Calculations on the reaction HI* → H* + I* on Ru(0001) precovered with 1.9 (Cp) per nm² (A = 1.59 nm²) with harmonic transition-state theory on rev-vdW-DF2 (remark: this method missed its lab check on clean surfaces' barriers) yield a log10(k$_f$/s⁻¹) at 200 °C of 10.7, a log10(k$_f$/s⁻¹) at 300 °C of 11.1, a log10(k$_f$/s⁻¹) at 400 °C of 11.3 and a log10 of the backward rate constant in site⁻¹ s⁻¹ at 300 °C and unit coverages of -8.1.
Calculations on the H$_2$* → 2 H* step over Mo(110) with ethylcyclopentadienyl (EtCp) preadsorbed at 2.3 ligands/nm² (A = 1.75 nm²) with harmonic transition-state theory on r2SCAN+rVV10//rev-vdW-DF2 (remark: the same calculation in rev-vdW-DF2 missed its lab check on clean surfaces' barriers; an adsorbed state may be short-lived; it may split as it lands; the saddle has no imaginary mode on a rigid slab; the saddle is mainly another motion than the bond's breaking) yield a log10(k$_f$/s⁻¹) at 200 °C of 12.8, a log10(k$_f$/s⁻¹) at 300 °C of 12.8 and a log10(k$_f$/s⁻¹) at 400 °C of 12.8.
With harmonic transition-state theory on r2SCAN+rVV10//rev-vdW-DF2, we obtain for Si$_3$H$_8$* → SiH$_3$SiH$_2$* + SiH$_3$* on C54-TiSi$_2$(111) (Si-terminated) with 5.9 I/nm² preadsorbed (A = 1.36 nm²) (remark: the same calculation in rev-vdW-DF2 missed its lab check on clean surfaces' barriers; it may split as it lands; the layer has a lower arrangement that the search missed; the layer rearranges into a higher form than its reference, and a lower one may exist) a log10(k$_f$/s⁻¹) at 200 °C of -2.4, a log10(k$_f$/s⁻¹) at 300 °C of -0.2 and a log10(k$_f$/s⁻¹) at 400 °C of 1.3.
With harmonic transition-state theory on rev-vdW-DF2, we obtain for scission of SiH$_3$CH$_3$* into CH$_3$* and SiH$_3$* on Si-terminated MoSi$_2$ (112) in its tetragonal form, precovered with 16.9 silicon atoms per nm² (A = 1.24 nm²) (remark: this method missed its lab check on clean surfaces' barriers; the surface itself rearranges; the layer rearranges into a lower form than its reference; the layer has a lower arrangement that the search missed; counts from the reactant's rearranged layer; the top may be too high, as its layer is in a higher form than the reactant's) a log10(k$_f$/s⁻¹) at 200 °C of -3.8, a log10(k$_f$/s⁻¹) at 300 °C of -1.1 and a log10(k$_f$/s⁻¹) at 400 °C of 0.7.
With harmonic transition-state theory on r2SCAN+rVV10//rev-vdW-DF2, we obtain for the reaction Ir(CH2CHCHCH2)(Cp)* → Ir(CH2CHCCH2)(Cp)* + H* on Ir(211) precovered with 7.7 O per nm² (1.82 nm² cell) (remark: the same calculation in rev-vdW-DF2 missed its lab check on clean surfaces' barriers; the barrier may be too high, as the path starts above the reactants' lowest state; may be too fast, as any rise to the separated fragments isn't counted) a log10(k$_f$/s⁻¹) at 200 °C of -1.2, a log10(k$_f$/s⁻¹) at 300 °C of 1.2, a log10(k$_f$/s⁻¹) at 400 °C of 3.0 and a base-10 logarithm of the reaction probability per incident gas molecule at 300 °C, if not blocked by the layer of 0.0.
Calculations on the reaction Al(CH$_3$)$_3$* → Al(CH$_3$)$_2$* + CH$_3$* on Al-terminated Al$_3$Ta(110) whose surface already holds 8.6 CH$_3$O per nm² (A = 1.4 nm²) with harmonic transition-state theory on RPBE//rev-vdW-DF2 (remark: an adsorbed state may be short-lived; the layer has a lower arrangement that the search missed; the saddle has no imaginary mode on a rigid slab; the surface itself rearranges; the layer rearranges into a higher form than its reference, and a lower one may exist; getting through the layer probably has a higher barrier; the reactant is unbound in this method, so this means little) yield a log10(k$_f$/s⁻¹) at 200 °C of -31.7, a log10(k$_f$/s⁻¹) at 300 °C of -24.7 and a log10(k$_f$/s⁻¹) at 400 °C of -19.9.
Calculations on SiH$_3$CH$_3$(ads) → SiH$_2$CH$_3$(ads) + H(ads) on Si-terminated PtSi(011), axes b < a < c, at an Si precoverage of 15.8 nm⁻² (A = 1.58 nm²) with harmonic transition-state theory on RPBE//rev-vdW-DF2 (remark: the surface itself rearranges; the search may have missed a lower arrangement of the layer; the reactant is unbound in this method, so this means little) yield a log10(k$_f$/s⁻¹) at 200 °C of 3.2, a log10(k$_f$/s⁻¹) at 300 °C of 4.7 and a log10(k$_f$/s⁻¹) at 400 °C of 5.8.
With harmonic transition-state theory on r2SCAN+rVV10//rev-vdW-DF2, we obtain for the elementary step CCHCHCHCCHCHC* + * → CHCHCCHCHC* + CHC* on Pt(111) (remark: the same calculation in rev-vdW-DF2 missed its lab check on barriers) a log10(k$_f$/s⁻¹) at 200 °C of -0.6, a log10(k$_f$/s⁻¹) at 300 °C of 1.9, a log10(k$_f$/s⁻¹) at 400 °C of 3.7 and a log10 of the backward rate constant in site⁻¹ s⁻¹ at 300 °C and unit coverages of 5.9.
Calculations on the reaction AlI3* → AlI2* + I* on Al/Sc-terminated Al3Sc(111) precovered with 2.5 Me-amd per nm² (2.03 nm² cell, Me-amd: N,N'-dimethylacetamidinate) with harmonic transition-state theory on optB88-vdW//rev-vdW-DF2 (remark: the same calculation in rev-vdW-DF2 missed its lab check on clean surfaces' barriers; an adsorbed state may be short-lived; it may split as it lands; may be too fast, as any rise to the separated fragments isn't counted) yield a log10(k$_f$/s⁻¹) at 200 °C of 10.7, a log10(k$_f$/s⁻¹) at 300 °C of 11.1 and a log10(k$_f$/s⁻¹) at 400 °C of 11.3.
With harmonic transition-state theory on r2SCAN+rVV10//rev-vdW-DF2, we obtain for Ni(TMEDA)Cl2* + AlCl3* → Ni(TMEDA)Cl* + AlCl4* on Al-terminated NiAl(100) (tmeda: tetramethylethylenediamine) (remark: the same calculation in rev-vdW-DF2 missed its lab check on barriers) a common logarithm of the rate constant of the forward reaction in s⁻¹ per site, at 200 °C and unit coverages of 9.5, a common logarithm of the rate constant of the forward reaction in s⁻¹ per site, at 300 °C and unit coverages of 10.0, a common logarithm of the rate constant of the forward reaction in s⁻¹ per site, at 400 °C and unit coverages of 10.4 and a log10 of the backward rate constant in site⁻¹ s⁻¹ at 300 °C and unit coverages of 11.7.
Calculations on the elementary step CH$_3$N(C)CH$_2$CH(CH$_3$)O* + O* → CH$_3$N(C)CH$_2$C(CH$_3$)O* + OH* on Ni(111) with harmonic transition-state theory on r2SCAN+rVV10//rev-vdW-DF2 (remark: the same calculation in rev-vdW-DF2 missed its lab check on barriers) yield a common logarithm of the rate constant of the forward reaction in s⁻¹ per site, at 200 °C and unit coverages of -2.1, a common logarithm of the rate constant of the forward reaction in s⁻¹ per site, at 300 °C and unit coverages of 0.6, a common logarithm of the rate constant of the forward reaction in s⁻¹ per site, at 400 °C and unit coverages of 2.5 and a log10 of the backward rate constant in site⁻¹ s⁻¹ at 300 °C and unit coverages of 3.8.
With harmonic transition-state theory on RPBE//rev-vdW-DF2, we obtain for the formation of Mo(PF$_3$)$_3$* and P* from MoP(PF$_3$)$_3$* on the Mo/N-terminated β-Mo$_2$N(001) slab (remark: the program warned about an electronic state; no saddle was found on the path) a log10(k$_f$/s⁻¹) at 200 °C of 7.6, a log10(k$_f$/s⁻¹) at 300 °C of 8.4, a log10(k$_f$/s⁻¹) at 400 °C of 9.0 and a log10 of the backward rate constant in site⁻¹ s⁻¹ at 300 °C and unit coverages of 9.1.
With harmonic transition-state theory on RPBE//rev-vdW-DF2, we obtain for the dissociation of adsorbed CH$_3$OH into adsorbed CH$_3$O and H on the Rh(111) surface precovered with 1.9 MeCp ligands per nm² (A = 1.57 nm²) a log10(k$_f$/s⁻¹) at 200 °C of 3.6, a log10(k$_f$/s⁻¹) at 300 °C of 4.9, a log10(k$_f$/s⁻¹) at 400 °C of 5.9 and a log10 of the backward rate constant in site⁻¹ s⁻¹ at 300 °C and unit coverages of 7.6.
Calculations on the reaction [CH3][N]1[SiH2]2[N]([CH3])[C]12[CH3]* → cyclo[C(CH3)N(CH3)SiH2N(CH3)]* on Ni/Si-terminated NiSi(010) (axes b < a < c) with harmonic transition-state theory on optB88-vdW//rev-vdW-DF2 (remark: the same calculation in rev-vdW-DF2 missed its lab check on barriers; a bond is so stretched that an adsorbate may be little more than its pieces; further bonds break past the saddle) yield a log10(k$_f$/s⁻¹) at 200 °C of 9.0, a log10(k$_f$/s⁻¹) at 300 °C of 9.8 and a log10(k$_f$/s⁻¹) at 400 °C of 10.3.
With harmonic transition-state theory on r2SCAN+rVV10//rev-vdW-DF2, we obtain for the reaction Al(CH3CH(CH2)CH3)3* + Ni(tmeda)Cl2* → Al(CH3CH(CH2)CH3)3Cl* + Ni(tmeda)Cl* on Al-terminated Ni2Al3(10-11) (tmeda: tetramethylethylenediamine) (remark: the same calculation in rev-vdW-DF2 missed its lab check on barriers; the barrier may be far too high, as the path may not begin at the reactant's lowest pose; only an estimate, as no saddle converged) a common logarithm of the rate constant of the forward reaction in s⁻¹ per site, at 200 °C and unit coverages of 8.1, a common logarithm of the rate constant of the forward reaction in s⁻¹ per site, at 300 °C and unit coverages of 9.1, a common logarithm of the rate constant of the forward reaction in s⁻¹ per site, at 400 °C and unit coverages of 9.7 and a log10 of the backward rate constant in site⁻¹ s⁻¹ at 300 °C and unit coverages of 5.7.
With harmonic transition-state theory on rev-vdW-DF2, we obtain for the reaction SiBr2CH3* → CH3* + SiBr2* on Si-terminated HfSi(210) (axes b < c < a) (remark: this method missed its lab check on barriers) a log10(k$_f$/s⁻¹) at 200 °C of -1.6, a log10(k$_f$/s⁻¹) at 300 °C of 1.0, a log10(k$_f$/s⁻¹) at 400 °C of 2.7 and a log10 of the backward rate constant in site⁻¹ s⁻¹ at 300 °C and unit coverages of 7.7.
With harmonic transition-state theory on optB88-vdW//rev-vdW-DF2, we obtain for the elementary step TiCl$_4$(ads) + Al(ads) → TiCl$_3$(ads) + AlCl(ads) on Al-terminated Al$_3$Ti(110) at a precoverage of 17.1 Al nm⁻² (A = 1.4 nm²) (remark: the same calculation in rev-vdW-DF2 missed its lab check on clean surfaces' barriers; includes a transfer of charge that depends on the cell, and is probably overstated; the surface itself rearranges; the layer rearranges into a higher form than its reference, and a lower one may exist; the path may rise further; only an estimate, as no saddle converged; may be too fast, as any rise to the separated fragments isn't counted) a common logarithm of the rate constant of the forward reaction in s⁻¹ per site, at 200 °C and unit coverages of 8.5, a common logarithm of the rate constant of the forward reaction in s⁻¹ per site, at 300 °C and unit coverages of 9.2 and a common logarithm of the rate constant of the forward reaction in s⁻¹ per site, at 400 °C and unit coverages of 9.7.
With harmonic transition-state theory on RPBE//rev-vdW-DF2, we obtain for the reaction Co(iPr-dad)2* → Co(iPr-dad)* + iPr-dad* on Co/Si-terminated CoSi2(110) (iPr-dad: 1,4-diisopropyl-1,4-diazabutadiene) (remark: the reactant is unbound in this method, so this means little) a log10(k$_f$/s⁻¹) at 200 °C of -4.5, a log10(k$_f$/s⁻¹) at 300 °C of -1.7 and a log10(k$_f$/s⁻¹) at 400 °C of 0.2.
With harmonic transition-state theory on r2SCAN+rVV10//rev-vdW-DF2, we obtain for SiBr$_2$Cl$_2$* scission to SiBr$_2$Cl* + Cl* on Si-terminated ZrSi$_2$ (021) (axis convention c < a < b) (remark: the same calculation in rev-vdW-DF2 missed its lab check on barriers; DFT didn't follow the whole path) a log10(k$_f$/s⁻¹) at 200 °C of 9.8, a log10(k$_f$/s⁻¹) at 300 °C of 10.3, a log10(k$_f$/s⁻¹) at 400 °C of 10.6, a log10 of the backward rate constant in site⁻¹ s⁻¹ at 300 °C and unit coverages of -5.7 and a common logarithm of the reaction probability per molecule striking the surface from the gas at 300 °C of -3.1.
With harmonic transition-state theory on RPBE//rev-vdW-DF2, we obtain for the reaction Al(CH3CH(CH2)CH3)I2* → AlI2* + CH3CH(CH2)CH3* on Al/Cu-terminated θ-CuAl2(101) a log10(k$_f$/s⁻¹) at 200 °C of 3.4, a log10(k$_f$/s⁻¹) at 300 °C of 5.0, a log10(k$_f$/s⁻¹) at 400 °C of 6.1, a log10 of the backward rate constant in site⁻¹ s⁻¹ at 300 °C and unit coverages of 5.8 and a common logarithm of the reaction probability per molecule striking the surface from the gas at 300 °C of -7.7.
Calculations on the reaction H2* → 2 H* on Ni-terminated δ-Ni2Si(100) (axes b < a < c) precovered with 13.4 Si per nm² (A = 1.05 nm²) with harmonic transition-state theory on r2SCAN+rVV10//rev-vdW-DF2 (remark: the same calculation in rev-vdW-DF2 missed its lab check on clean surfaces' barriers) yield a log10(k$_f$/s⁻¹) at 200 °C of 4.0, a log10(k$_f$/s⁻¹) at 300 °C of 5.0, a log10(k$_f$/s⁻¹) at 400 °C of 5.7 and a common logarithm of the reaction probability per molecule striking the surface from the gas at 300 °C of -6.5.
With harmonic transition-state theory on optB88-vdW//rev-vdW-DF2, we obtain for the reaction TiI* → Ti* + I* on Al-terminated γ-TiAl(110) precovered with 17.5 Al per nm² (A = 1.37 nm²) (remark: the same calculation in rev-vdW-DF2 missed its lab check on clean surfaces' barriers) a log10(k$_f$/s⁻¹) at 200 °C of 2.4, a log10(k$_f$/s⁻¹) at 300 °C of 4.1, a log10(k$_f$/s⁻¹) at 400 °C of 5.3 and a log10 of the backward rate constant in site⁻¹ s⁻¹ at 300 °C and unit coverages of 10.0.
Calculations on the surface reaction Si$_2$Cl$_6$* → SiCl$_2$SiCl$_3$* + Cl* over Si-terminated NiSi$_2$(111) with a preadsorbed Cl density of 7.8 per nm² (A = 1.15 nm²) with harmonic transition-state theory on optB88-vdW//rev-vdW-DF2 (remark: the same calculation in rev-vdW-DF2 missed its lab check on clean surfaces' barriers; the surface itself rearranges; the layer rearranges into a higher form than its reference, and a lower one may exist; the saddle is mainly another motion than the bond's breaking; may be too fast, as any rise to the separated fragments isn't counted) yield a log10(k$_f$/s⁻¹) at 200 °C of -19.8, a log10(k$_f$/s⁻¹) at 300 °C of -14.1, a log10(k$_f$/s⁻¹) at 400 °C of -10.2 and a base-10 logarithm of the reaction probability per incident gas molecule at 300 °C, if not blocked by the layer of -27.0.
Calculations on AlCl3* → AlCl2* + Cl* on Al/Ir-terminated IrAl(110) with 2.9 preadsorbed CH2CHCH2 per nm² (1.02 nm² cell) with harmonic transition-state theory on RPBE//rev-vdW-DF2 (remark: the saddle has no imaginary mode on a rigid slab; may be too fast, as any rise to the separated fragments isn't counted) yield a log10(k$_f$/s⁻¹) at 200 °C of 6.2, a log10(k$_f$/s⁻¹) at 300 °C of 7.3, a log10(k$_f$/s⁻¹) at 400 °C of 8.0 and a base-10 logarithm of the reaction probability per incident gas molecule at 300 °C, if not blocked by the layer of -1.4.